Calculated properties

We ran r²SCAN+rVV10 on one H2O molecule in amorphous Al3O3N (at one cell's lowest site, centred 1.88 Å from the nearest atom of the undisturbed glass, closest contact H to O 1.77 Å, at rest) (remark: a learned potential made the glass; bonds of the glass change; for the intact gas, which may also react with the glass) and found that its ω_harm of the guest (7th highest mode, fixed host) is 470 1/cm, its ω_harm of the guest (8th highest mode, fixed host) is 300 1/cm and its ω_harm of the guest (9th highest mode, fixed host) is 250 1/cm.
We ran HSE06 on r²SCAN geometries on the undissociated 60° dislocation in AlP (aluminum phosphide) (F-43m, No. 216) (Burgers vector 1/2⟨110⟩, line along ⟨110⟩, glide plane (111), core structure: shuffle set, with a fivefold column, dipole array with cores 18 Å apart) (remark: not checked against measurements) and found that its dislocation line energy (core + elastic), average of the Al and P cores is 1.278 eV/Å.
When Ir_{Ge} in diamond-cubic germanium (Fd-3m, No. 227) (at the measured lattice, charge +1, atom: Ge with 1 Ir at 2.38 Å and 3 Ge at 2.48 Å, 2.4 Å from the defect) is calculated with r²SCAN ΔSCF (remark: such values missed their lab check; one k-point can split like atoms by about 0.3 eV; less sure, as charge may have moved towards the hole), the Ge 2p BE shift vs. pristine crystal is 0.11 eV and the final-state term of the Ge 2p CLS (referenced to the defect-free bulk) is -0.02 eV.
When the gas-phase dissociation Ta(NEtMe)3 → Ta(NEtMe)2 + NEtMe is calculated with ωB97M-V//ωB97X-D3(BJ) (remark: not checked against measurements), the 0 K bond dissociation energy is 3.61 eV.
When bond cleavage in MoO2NBr* yielding MoO2N* and Br* on the Mo/N-terminated (001) facet of β-phase Mo2N is calculated with rev-vdW-DF2 (remark: this method puts whole depositions too far uphill), the surface reaction energy ΔE, each adsorbate in its own cell is -0.38 eV.
When the reaction C2H2* → CHC* + H* on N-terminated ε-TaN(10-11) is calculated with RPBE//rev-vdW-DF2 (remark: not checked against measurements), the surface reaction energy ΔE, each adsorbate in its own cell is 0.17 eV.
When a C atom (bonded to 2 H, C and Ga, and to Ru of the surface) of intact adsorbed GaEt3 on bare RuAl(110) surface (coverage 1.00 per nm²) is calculated with PBEsol ΔSCF on r²SCAN+rVV10 geometries (remark: its lab check passed, but had no case like this; partly dissociated, with a bond stretched by over 18%; at best metastable, as a reacted form is lower), the C 1s core-level binding energy relative to E_F (calibrated against one experimental peak) is 283.71 eV.
We ran PBE0-D3(BJ)/SMD//B3LYP-D4 with 12 explicit outer waters on ligand substitution in water ([Fe(C2O4)(H2O)4]⁺ + C2O4²⁻ ⇄ [Fe(C2O4)2(H2O)2]⁻ + 2 H2O) (ligand, in any protonation state: oxalate) (remark: the same calculation in ωB97M-V/SMD missed its lab check; the method's mean absolute error on like measurements is 2.2 log units) and found that its log K for binding at 25 °C is 9.7.